First-principles data

r2SCAN+rVV10 gives glassy AgGeSiS (atomic ratio Ag:Ge:Si:S = 20:19:11:50) (remark: a learned potential made the glass) a harmonic heat capacity (100 K) of 0.259 J/(g K), a harmonic heat capacity (150 K) of 0.327 J/(g K), a harmonic heat capacity (200 K) of 0.368 J/(g K), a harmonic heat capacity (250 K) of 0.394 J/(g K), a harmonic heat capacity (300 K) of 0.410 J/(g K) and a harmonic heat capacity (400 K) of 0.429 J/(g K).
r2SCAN+rVV10 gives glassy AsSe (atomic ratio As:Se = 9:91) (remark: a learned potential made the glass) a density of 4.25 g/cm³.
r2SCAN+rVV10 predicts that glassy Zn28.1In11.6Sn4.9O55.4 (remark: a learned potential made the glass) has a Cahill-Pohl minimum thermal conductivity at 300 K of 0.93 W/(m K), a Cahill-Pohl minimum thermal conductivity at high temperature of 1.0 W/(m K), a longitudinal speed of sound of 5.13 km/s and a transverse speed of sound of 2.50 km/s.
r2SCAN+rVV10 gives amorphous Si70N30 at 2.450 g/cm³ (remark: a learned potential made the glass) a Young's modulus of 146.143 GPa, a mean coordination of 3.647, a mean bond length of 2.073 Å, a formation energy of -0.365 eV/atom and a pressure of -3.460 GPa.